Formula & Symmetry & Case & Functional & Remark & net magnetization [μB per atom] & expt. \\
\hline
CoPt7 & Fm-3m, No. 225 & biaxially strained by -2% in the (001) plane & r²SCAN+SOC & doubtful & 0.52 & - \\
Ag2MoBr6 & R-3 & +1% uniaxial strain along [11-20], other dimensions held & HSE06 hybrid DFT & - & 0.22 & - \\
Y2Co4Si3P & P4mm, No. 99 & antiferromagnetic order between adjacent (100) planes & DFT (PBEsol) & - & 0.00 & - \\
UOsGa5 & P4/mmm, No. 123 & biaxially strained by +3% in the (100) plane & optB88-vdW+SOC & - & 0.00 & - \\
MnCo7 & Fm-3m, No. 225 & - & OFR2 & - & 1.79 & - \\
yttrium ruthenate pyrochlore & - & -1% uniaxial strain parallel to [001] & DFT (PBEsol) & - & 0.07 & - \\
U2BiN2 & I4/mmm & +1.6% biaxial strain in the (001) plane & r2SCAN meta-GGA & - & 0.62 & - \\
MnFe2Ni8 & C2/m, No. 12 & +3.6% uniaxial strain parallel to [100] & r2SCAN meta-GGA & - & 1.34 & - \\
UIr2Ge2 & I4/mmm & - & PBEsol+SOC & not the ground state; doubtful & 0.30 & - \\
Pd9Ni2Se & P4/mmm, No. 123 & at the lattice parameters of Pd9Ni2Te & DFT (PBEsol) & doubtful & 0.28 & - \\
FeZn2InN & P4/mmm & - & PBEsol+SOC & not the ground state & 0.11 & - \\
WVSTe3 & P3m1, No. 156 & spin-polarized, FM & MGGAC & - & 0.17 & - \\
Ta5VRhSb & Pmm2 & - & r²SCAN+rVV10 & - & 0.19 & - \\
Sc2CuGeO5 & P3m1, No. 156 & - & LDA+U & - & 0.00 & - \\
cubic perovskite TlNiF3 & - & ε_biax = +2% in the (110) plane, all other strains zero & Hartree-Fock & - & 0.00 & unstrained TlNiF3 (6H, P63/mmc): saturation moment per atom = 0.084 μB (77 K) \\
HfMoSn2Se8 & C2/m, No. 12 & - & HSE06 hybrid DFT & - & 0.16 & - \\
Ca2Co3Cd & R-3m, No. 166 & up-up-down spin configuration & DFT (PBEsol) & doubtful & 0.03 & - \\
diiron silicide & P-3m1, No. 164 & - & PBEsol+SOC & - & 0.66 & - \\
CoNi & Pmma, No. 51 & - & DFT-LDA & - & 1.15 & CoNi (Fm-3m): saturation moment per atom = 1.2 μB (extrapolated to 0 K and infinite field, magnetic induction) \\
TiVS3Se & Pm, No. 6 & - & r2SCAN meta-GGA & - & 0.18 & - \\
PbCu3O4 & Pc, No. 7 & - & DFT-LDA & - & 0.00 & - \\
Y2Fe2O5 & P42/m & - & optB88-vdW & - & 0.44 & - \\
Ba2SrFe3O9 & P-3m1, No. 164 & +2.25% shear, axes [11-20] and [1-100] & HSE06 hybrid DFT & - & 0.80 & - \\
Ca2RuAgO6 & R3, No. 146 & - & DFT (PBEsol) & - & 0.10 & - \\
IrNi5 & P-62m & - & v2-sregTM & - & 0.70 & - \\
Sc2MnNi2 & Immm, No. 71 & - & DFT-LDA & not the ground state & 0.66 & - \\
Cr2FeGaN & P4/mmm, No. 123 & biaxially strained by -1.2% in the (001) plane & PBEsol+SOC & - & 0.28 & - \\
CoFe5 & Amm2, No. 38 & +1.6% uniaxial strain parallel to [100] & DFT (PBEsol) & doubtful & 0.08 & - \\
manganese distannide & I4/mmm, No. 139 & - & HSE06 hybrid DFT & not the ground state; doubtful: it relaxed to a cell whose proportions differ from the given one's by over 8% & 1.42 & - \\
V3Ru2Fe2 & C2/m, No. 12 & ↑↑ spin arrangement & DFT (PBEsol) & - & 0.30 & - \\
Sc4CoPt3 & Pmm2 & - & vdW-DF-cx & doubtful: the smearing may have much effect on the result & 0.00 & - \\
RbCrSe2 & C2/c & - & r2SCAN meta-GGA & - & 0.00 & - \\